First-principles data

r²SCAN gives Na2PrIO6 (No. 14) a volumetric mass density of 5.09 g/cc and an energy relative to competing phases of 3 meV per atom. r2SCAN, from the Fermi surface predicts that Ir2Si3 (P63/mmc) has a mean plasma energy ħω_p of 5.86 eV. phonons at Γ and the response to a field (r2SCAN+rVV10) predicts that Hg2Cd2ZnTe5 (No. 119) has a static dielectric constant εs (AMSET input) of 14.7 and an effective energy of the polar optical phonons of 15 meV. AMSET without the carriers' screening of phonons (r2SCAN's bands fitted to HSE06's, with spin-orbit coupling) gives Ga2Te5 (No. 58) a p-type carrier mobility at 600 K computed with AMSET of 7 cm²/(V s), a (S²σ)_max for hole doping (AMSET, T = 600 K) of 8.9 μW/(cm K²), a p-type Seebeck coefficient S (10¹⁹ cm⁻³, 600 K, AMSET) of 446 uV/K, a maximum p-type thermoelectric figure of merit at 600 K (assumed κL) of 0.40, an AMSET-calculated p-type mobility at 600 K along the axis with the second-highest mobility of 7 cm²/(V s) and an inverse hole lifetime due to polar phonons in the impurity-free crystal at 600 K of 221.7 per ps. r²SCAN gives CaAl2SiS6 (No. 66) a B0 of 33 GPa. HSE predicts that Ac3SbO3 (No. 62) has a theoretical minimum direct energy gap of 1.09 eV. r2SCAN+rVV10 gives RbLi2I3 (No. 31) a B0 of 13 GPa. r2SCAN+rVV10 gives Ba3Ag2 (No. 148) a volumetric mass density of 5.23 g/cc, an energy relative to competing phases of 5 meV per atom, a cohesive energy per atom of 2.78 eV atom⁻¹ and a N(EF) of 0.97 per eV per atom. HSEsol predicts that CsCN3 (No. 2) has an E_form of -0.22 eV atom⁻¹. r²SCAN gives a (001)-oriented Pd5InAs surface (No. 123) an E_surf of 1.50 J/m². r2SCAN+rVV10 predicts that Rb3Li4Mg4H5F10 (No. 38) has a net magnetic moment μ of 0.00 μB/atom. r2SCAN+U predicts that a (130)-oriented MnGeO4 surface (No. 65) has an E_surf of 1.38 J/m².